{"formula": "ZrO2", "sg": "P42/nmc", "case": "electrons in the conduction band", "xc": "HSE06 + SOC", "maximum power factor divided by relaxation time at 600 K with a Seebeck coefficient magnitude of at least 100 μV/K [×10¹⁰ W/(m K² s)]": 14}
{"formula": "AgCuHgGeSe4", "sg": "I-4", "case": "holes", "xc": "r2SCAN + SOC", "remark": "The undoped crystal's own electrons and holes change the coefficient by 10 μV/K or more up to 10¹⁹ per cm³ at 300 K, up to 10²⁰ at 600 K and up to 10²⁰ at 900 K, and the second set's often at heavier doping and lower temperature too. Those values, of which some even have their sign reversed, hang on the gap, and on giving electrons and holes the same relaxation time. r2SCAN can close a real gap", "Seebeck coefficient S at T = 600 K and doping concentration 1e+18 cm⁻³ [μV K⁻¹]": -52, "Seebeck coefficient S at T = 600 K and doping concentration 1e+19 cm⁻³ [μV K⁻¹]": 7, "Seebeck coefficient S at T = 600 K and doping concentration 1e+20 cm⁻³ [μV K⁻¹]": 219, "Seebeck coefficient S at T = 600 K and doping concentration 1e+21 cm⁻³ [μV K⁻¹]": 116}
{"formula": "L12 Cu3Ag", "sg": "Pm-3m", "xc": "DFT-r2SCAN", "vibrational free energy F_vib at T = 50 K [meV atom⁻¹]": 27, "vibrational free energy F_vib at T = 100 K [meV atom⁻¹]": 23, "vibrational free energy F_vib at T = 200 K [meV atom⁻¹]": 2, "vibrational free energy F_vib at T = 298 K [meV atom⁻¹]": -30, "vibrational free energy F_vib at T = 600 K [meV atom⁻¹]": -172, "vibrational free energy F_vib at T = 1000 K [meV atom⁻¹]": -419}
{"formula": "LaBS3", "sg": "P21/m", "case": "calculated at 300 K", "xc": "DFT-r2SCAN", "median free path of the heat carriers [nm]": 3.5, "median vg of heat-carrying phonons [km s⁻¹]": 2.0, "median lifetime of heat-carrying phonons [ps]": 1.7}
{"formula": "Ti5Ge3", "sg": "P63/mcm", "case": "Ge 3d5/2 level", "xc": "DFT-HSE06", "core-level binding energy referenced to the Fermi level [eV]": 28.23}
{"formula": "SrCa3Se4", "sg": "Cmmm", "xc": "r2SCAN+rVV10", "remark": "without LO-TO splitting", "top zone-centre optical mode [cm-1]": 243}
{"formula": "Y3Sc2Al3O12", "sg": "Ia-3d", "xc": "DFT-r2SCAN", "Raman shift of the strongest line [cm-1]": 361, "area % of the strongest Raman peak": 27, "Raman scattering efficiency of the most intense mode [×10⁻⁹ per cm per sr]": 32, "Raman efficiency (total) [×10⁻⁹ per cm per sr]": 120, "average electronic contribution to the dielectric constant": 3.66}
{"formula": "TaW3", "sg": "Immm", "xc": "DFT-r2SCAN", "first moment of the normalized tantalum partial phonon density of states [cm-1]": 164, "first moment of the normalized tungsten partial phonon density of states [cm-1]": 162}